First-principles data

## BaSe3 (space group P-421m), -1.5% uniaxial strain along [100]
DFT (LDA) results
E(ε) − E(0): 0.863 meV atom⁻¹
axial stress under uniaxial loading (tensile positive): -0.632 GPa

## Cd4PTe2Br (space group Pmm2), +1.6% uniaxial strain along [100]
PET-OMat-S+D3(BJ) (machine-learned potential) results
E(ε) − E(0): 1.016 meV atom⁻¹
axial stress under uniaxial loading (tensile positive): 0.629 GPa

## BaSrZr$_{2}$O$_{6}$ (space group Amm2, No. 38), uniaxial strain ε = -2.4% along [001]
rigid-ion Morse (force field) results
remark: doubtful
E(ε) − E(0): 6.168 meV atom⁻¹
axial stress under uniaxial loading (tensile positive): -5.656 GPa

## cubic perovskite KNbO$_{3}$, -0.75% (110) biaxial strain
SevenNet-0+D3(BJ) (machine-learned potential) results
E(ε) − E(0): 1.573 meV atom⁻¹
average in-plane stress (σ$_{xx}$ + σ$_{yy}$)/2 (tensile > 0): -2.601 GPa

## 2H-CuAlO$_{2}$ (space group P6$_{3}$/mmc, No. 194), +2.4% (0001) biaxial strain
PBEsol+D3(BJ) results
E(ε) − E(0): 11.88 meV atom⁻¹
average in-plane stress (σ$_{xx}$ + σ$_{yy}$)/2 (tensile > 0): 7.796 GPa

## AlAs, uniaxial strain ε = +3% along [001]
DFT (r2SCAN) results
E(ε) − E(0): 5.367 meV atom⁻¹
axial stress under uniaxial loading (tensile positive): 2.601 GPa

## HfZr$_{2}$TiO$_{8}$ (space group I$\bar{4}$2m, No. 121), uniaxial strain ε = +3% along [100]
SevenNet-l3i5+D3(BJ) (machine-learned potential) results
E(ε) − E(0): 8.332 meV atom⁻¹
axial stress under uniaxial loading (tensile positive): 8.129 GPa

## Pb$_{4}$SnTe$_{5}$ (space group C2/m, No. 12), +1% (100) biaxial strain
MACE-MPA-0 (machine-learned potential) results
E(ε) − E(0): 1.291 meV atom⁻¹
average in-plane stress (σ$_{xx}$ + σ$_{yy}$)/2 (tensile > 0): 0.589 GPa

## ThPt$_{2}$Si$_{2}$ (space group P4/nmm, No. 129), -2% (001) biaxial strain
CHGNet 0.3.0 (machine-learned potential) results
E(ε) − E(0): 3.704 meV atom⁻¹
average in-plane stress (σ$_{xx}$ + σ$_{yy}$)/2 (tensile > 0): -1.752 GPa

## Na$_{2}$AlInSi$_{4}$O$_{12}$ (space group C2, No. 5), -1.2% (001) biaxial strain
PET-MAD-S 1.6 (machine-learned potential) results
E(ε) − E(0): 2.205 meV atom⁻¹
average in-plane stress (σ$_{xx}$ + σ$_{yy}$)/2 (tensile > 0): -2.844 GPa

## TiSiO$_{4}$ (space group P2, No. 3), uniaxially strained by +3% along [001], zero transverse strain
r²SCAN+D3(BJ) results
E(ε) − E(0): 2.196 meV atom⁻¹
axial stress under uniaxial loading (tensile positive): 1.618 GPa

## ringwoodite (Mg$_{2}$SiO$_{4}$), uniaxial strain ε = -1.6% along [110]
MACE-MPA-0+D3(BJ) (machine-learned potential) results
E(ε) − E(0): 2.302 meV atom⁻¹
axial stress under uniaxial loading (tensile positive): -4.908 GPa